With PBEsol, we obtain for In1 Li3 O2 [Cmme, orthorhombic] an electronic density of states near the Fermi level (within about 0.4 eV) of 0.157 states/eV per atom. Calculations on Hf1 O8 Ti1 W2 [P2/m, monoclinic] (+2.4% biaxial (001) strain at constant perpendicular cell length) with PBE yield an electronic density of states near the Fermi level (within about 0.4 eV) of 0.589 states/eV per atom. With PBEsol, we obtain for Ag1 Au1 Ni2 [C2/m, monoclinic] (ferromagnetic configuration) an electronic density of states near the Fermi level (within about 0.4 eV) of 1.061 states/eV per atom, an electron spin polarization in an energy window around E_F of -44.50 % and a max. atomic spin moment m_s of 0.400 μB. With PBE, we obtain for Al2 C4 Nb3 Ti3 [P-3m1, trigonal] an electronic density of states near the Fermi level (within about 0.4 eV) of 0.320 states/eV per atom. With optB88-vdW, we obtain for Al1 C2 Nb3 [P6_3/mmc, hexagonal] (-2% (0001) biaxial strain) an electronic density of states near the Fermi level (within about 0.4 eV) of 0.242 states/eV per atom. With LDA, we obtain for Nb1 S1 Se1 [P-6m2, hexagonal] ([0001] axis strained by +3%, remaining dimensions unchanged) (remark: doubtful) an electronic density of states near the Fermi level (within about 0.4 eV) of 0.704 states/eV per atom. Calculations on N2 Ta1 Ti1 [P-6m2, hexagonal] with r2SCAN yield an electronic density of states near the Fermi level (within about 0.4 eV) of 0.254 states/eV per atom, an electron spin polarization in an energy window around E_F of -42.86 % and a max. atomic spin moment m_s of 0.704 μB. With PBE+D3, we obtain for As [Cmce] an electronic density of states near the Fermi level (within about 0.4 eV) of 0.093 states/eV per atom and a largest normal-mode wavenumber at the simulation cell's Brillouin-zone center of 253.2 cm^-1. Calculations on B8 Os1 Ru3 [Amm2, orthorhombic] with r2SCAN yield an electronic density of states near the Fermi level (within about 0.4 eV) of 0.215 states/eV per atom. Calculations on Sr2Cu3O4Br2 [I4/mmm] with vdW-DF yield an electronic density of states near the Fermi level (within about 0.4 eV) of 0.307 states/eV per atom and a max. atomic spin moment m_s of 0.000 μB. Calculations on Al1 B5 In2 N8 [P3m1, trigonal] (-1% (0001) biaxial strain) with PBE yield an electronic density of states near the Fermi level (within about 0.4 eV) of 0.073 states/eV per atom, a strain energy E_s of 2.764 meV atom⁻¹ and an average in-plane stress (tensile positive) of -4.711 GPa. Calculations on HfTi6C7 [R-3m] (-1.5% biaxial strain in the (0001) plane) with PBE yield an electronic density of states near the Fermi level (within about 0.4 eV) of 0.164 states/eV per atom, a strain energy E_s of 8.268 meV atom⁻¹ and an average in-plane stress (tensile positive) of -8.405 GPa.